Pt1 Si1 Zr4 (space group P4/mcc, tetragonal), (101) facet, 8.3 Å thick film | WC | D(E) averaged from about 0.2 eV below to about 0.2 eV above EF 1.047 states/eV per atom
Cu5 Ge1 Pt2 (space group Pbam, orthorhombic), (100) facet, 13.1 Å thick film | DFT-HSE06 | D(E) averaged from about 0.2 eV below to about 0.2 eV above EF 0.256 states/eV per atom
C1 Hf1 Si1 Zr1 (space group P4/mmm, tetragonal) | MS-B86bl | D(E) averaged from about 0.2 eV below to about 0.2 eV above EF 0.171 states/eV per atom | mean Fermi velocity ⟨vF⟩ 4.504 10⁵ m/s
Nb3 Te2 (space group I4/mmm, tetragonal), sheet, layer number N = 1 | DFT (LDA) | D(E) averaged from about 0.2 eV below to about 0.2 eV above EF 0.480 states/eV per atom
Mn1 Ru1 Sn1 Ti1 (space group F-43m, cubic), (110) facet, 4.3 Å thick film | DFT (LDA) | D(E) averaged from about 0.2 eV below to about 0.2 eV above EF 1.036 states/eV per atom | spin polarization around the Fermi energy -55.01 % | highest spin moment of any atom 2.564 μB
Mg1 Ni2 Si2 Y1 (space group P-3m1, trigonal), (10-10) facet, 7.0 Å thick film | DFT-PBEsol | D(E) averaged from about 0.2 eV below to about 0.2 eV above EF 0.577 states/eV per atom
Ir2 Ni1 Pd1 (space group R-3m, rhombohedral), (11-20) facet, 6.7 Å thick film | DFT-PBEsol | D(E) averaged from about 0.2 eV below to about 0.2 eV above EF 1.836 states/eV per atom
Au3 In8 Pd2 (space group Cmmm, orthorhombic), (010) facet, 13.0 Å thick film | DFT-PBEsol (remark: doubtful) | D(E) averaged from about 0.2 eV below to about 0.2 eV above EF 0.403 states/eV per atom
Zr2TiZn3 (space group P4/mmm), (101) surface, 9.2 Å film | vdW-DF3-opt1 | D(E) averaged from about 0.2 eV below to about 0.2 eV above EF 1.105 states/eV per atom
Au3 Ga1 Sn1 (space group P2_1/m, monoclinic) | WC | D(E) averaged from about 0.2 eV below to about 0.2 eV above EF 0.339 states/eV per atom
Ba4 La1 Mg5 (space group P4/mmm, tetragonal) | r2SCAN+SOC (remark: doubtful) | D(E) averaged from about 0.2 eV below to about 0.2 eV above EF 0.960 states/eV per atom
Nb1 Pt2 (space group Immm, orthorhombic), (100) facet, 4.2 Å thick film | HSE03+SOC | D(E) averaged from about 0.2 eV below to about 0.2 eV above EF 0.864 states/eV per atom
BaRh2In5, (010) film, about 8 Å thick (on the ordered crystal's own axes), with Ga for the outermost In | DFT-PBEsol | D(E) averaged from about 0.2 eV below to about 0.2 eV above EF 0.530 states/eV per atom
MgCu2In (space group Fm-3m), (110) surface, 11.1 Å film | r2SCAN+SOC | D(E) averaged from about 0.2 eV below to about 0.2 eV above EF 0.285 states/eV per atom
Mo3 Nb1 W1 (space group I4mm, tetragonal), (100) facet, 7.9 Å thick film | DFT-PBEsol | D(E) averaged from about 0.2 eV below to about 0.2 eV above EF 1.051 states/eV per atom
Ag4 Al3, (100) film, around 11 Å thick, {211} surface in the parent cubic setting | DFT-PBEsol (remark: doubtful) | D(E) averaged from about 0.2 eV below to about 0.2 eV above EF 0.376 states/eV per atom